A neutral Ga antisite on the In site (Ga_{In}) (site 2 of 2) in In3GaAl4N8 [P-4, tetragonal] (32 atoms per supercell) was studied in MS2, where its calculated largest gap near E_F equals 1.920 eV and its calculated energy of the lowest unoccupied state relative to the highest occupied state equals 1.920 eV.
Hf3B2 [P4/mbm] was studied in DFT (LDA), where its DOS within ~0.4 eV of E_F equals 0.825 states/eV per atom.
Within DFT-r2SCAN, a Pb3SeTe2(001) slab [Immm, orthorhombic] (film 6.7 angstroms in thickness) is found to have an average distance from each atom to its closest neighbor of 3.103 Å, a distance between the top and bottom atomic planes of the slab of 4.545 Å and a shortest interatomic distance of 2.997 Å.
Within r2SCAN+SOC, Cs2TeCl4Br2 [I4/mmm, tetragonal] is found to have a calculated min. direct gap of 2.774 eV.
Within DFT-PBEsol, a Ni4AgAl5(110) slab [P4/mmm, tetragonal] (film 8.1 angstroms in thickness) is found to have a workfunction of 4.7 eV.
Within DFT (LDA), an IrCoGe2(110) slab [P4/mmm, tetragonal] (film 6.2 angstroms in thickness) is found to have a calculated band gap of 0.0 eV.
A (100)-oriented film of Pd4Au5 (thickness ≈ 8 Å, indexed as {110} in the underlying cubic cell, Cu substituted for the outermost Au) was studied in HSE12s+SOC, where its DOS within ~0.2 eV of E_F equals 0.362 states/eV per atom.
Te substituting for S (next to 2 Sn and 1 Ti) in a sheet of TiSn3S2Se6 (12.5% Te) was studied in AM05, where its calculated energy of the lowest unoccupied state relative to the highest occupied state equals 0.115 eV.
Within PET-OMat-S (machine-learned potential), Ba2Au5As3 [P-4m2, tetragonal] is found to have a G_H of 16.87 GPa, a polycrystalline Young's modulus (Hill) of 46.44 GPa, an elastic stiffness coefficient c11 of 97.04 GPa, an elastic stiffness coefficient c12 of 41.13 GPa, an elastic stiffness coefficient c13 of 49.28 GPa and an elastic stiffness coefficient c33 of 89.29 GPa.
Sc7TaPt2Pd4Zn2 [Cm, monoclinic] (intermediate defect pair) was studied in DFT-PBEsol (remark: doubtful: the cells may differ in a second way, such as a distortion that only some of them made, so their differences needn't come from the stated change), where its binding energy E_b of the defect pair (negative for attraction) equals -0.309 eV.
Within DD-RSH-CAM, B substituting for Al (site 1 of 3) in In3Ga2Al3As8 [Cm] (1 in 9) is found to have a calculated largest gap near E_F of 1.329 eV and a calculated energy of the lowest unoccupied state relative to the highest occupied state of 1.329 eV.
Within HSE06+D3(BJ), a two-dimensional crystal of Bi2Sb4S4Te5 [Cm, monoclinic] (2L) (remark: doubtful) is found to have a CBM depth below vacuum of 4.6 eV.